Calculated properties

* rhombohedral Bi₂Te₃ (space group R3̄m): r²SCAN+D3(BJ) hole mass (harmonic mean over directions) 0.160 m_e; vs experiment: hole mass = 0.21 m_e (300 K)
* ReSTe (space group F-43m), (001) surface, 15.0 Å film: DFT (LDA) (remark: doubtful: it includes the strain energy of another functional's geometry) surface energy 0.7 J/m2
* TiW₂NiGe₈ (space group Pm): vdW-DF density of states within about 0.4 eV of the Fermi level 0.389 states/eV per atom
* δ-HfN: DFT (LDA) density of states within about 0.4 eV of the Fermi level 0.299 states/eV per atom
* Mg₂HfSiAs₄ (space group I4̄): DFT-PBEsol calculated widest gap near the Fermi level 0.903 eV, calculated gap between filled and empty levels 0.903 eV
* AlN(101̄0) slab, 8.1 Å thick: PET-OMAD-S (machine-learned potential) surface energy 2.2 J/m2
* ordered In₀.₅Ga₀.₅Se₀.₅Te₀.₅ (space group R3m), 2D slab, 1 ML: HSE06@PBE (remark: doubtful) electron affinity 4.4 eV
* KTaO₃ (space group Pm3̄m): DFT-HSE06 calculated widest gap near the Fermi level 3.508 eV, calculated gap between filled and empty levels 3.508 eV; vs experiment: band gap = 3.5 eV (n-type)
* Ge3Si (space group R3m), (11-20) surface, 4.0 Å film, hydrogen-capped: HSE06@PBE ionization energy 5.3 eV
* Zr₃Ta₂C₅ (space group C2/m), sodium-for-zirconium substitution (site 2 of 2), 1 of 9 replaced: DFT-PBEsol density of states within about 0.4 eV of the Fermi level 0.214 states/eV per atom
* CuSn₃O₄ (space group Pmm2), 2D slab, 3L: PBE+D3+U density of states within about 0.2 eV of the Fermi level 0.219 states/eV per atom
* PbBi (space group Fm-3m), (001) surface, 16.0 Å film: WC (remark: doubtful: it includes the strain energy of another functional's geometry) surface energy 0.3 J/m2
* Zn₆S₂Se₃Te (space group P3m1), neutral selenium antisite on the sulfur site (site 2 of 2), 36-atom cell, chemical potentials of the pure elements: PET-OMAD-S (machine-learned potential) defect formation energy 0.2 eV
* rock-salt HfC: rSCAN (remark: doubtful) density of states within about 0.4 eV of the Fermi level 0.121 states/eV per atom
* YAuZn₄ (space group P6/mmm): PET-MAD-S 1.6 (machine-learned potential) energy of formation -0.4 eV/atom
* ordered Ga₀.₅Al₀.₅N (space group P3m1), neutral missing aluminum atom (site 1 of 3), calculated in a cell of 48 atoms: DFT-PBEsol (remark: doubtful: the moment doesn't fit the electron count, so bands are partly filled on this k-mesh) net spin moment of the cell 2.679 μB, largest spin moment on one atom 0.442 μB
* ordered Cs₀.₂₅Rb₀.₇₅H (space group Pm3̄m): DFT-r2SCAN energy of formation -0.3 eV/atom
* rock-salt SrSe(110) slab, 13.2 Å thick: PBEsol+D3(BJ) surface energy 1.1 J/m2
* beta-Ge₃N₄(0001) slab (space group P6₃/m), 6.2 Å thick: DFT-PBEsol ionization energy 6.3 eV
* ordered Ca₃Si₀.₂₅Ge₀.₇₅O (space group Pmm2): DFT-PBEsol density 3.208 g/cm³, mean distance to the nearest neighbour 2.488 Å, lattice constant a 6.602 Å, lattice constant b 9.347 Å, lattice constant c 6.633 Å, mean distance from Si to its 12 nearest neighbours 3.310 Å
* TaNbC (space group P31m): DFT-r2SCAN density 11.36 g/cm³, mean distance to the nearest neighbour 2.182 Å, lattice constant a 5.420 Å, lattice constant c 4.929 Å, mean distance from C to its 6 nearest neighbours 2.189 Å
* Fe2Si (space group I4/mmm): WC calculated band gap 0.0 eV
* ordered Hf₀.₂₅Ti₀.₇₅(100) slab (space group Imm2), 9.0 Å thick: DFT-PBE work function 2.7 eV
* Zr3Ni3Sb4 (space group I-43d), neutral Ni-on-Zr antisite, 40-atom cell: DFT-PBEsol (remark: doubtful: the moment doesn't fit the electron count, so bands are partly filled on this k-mesh) net spin moment of the cell 0.609 μB, largest spin moment on one atom 0.193 μB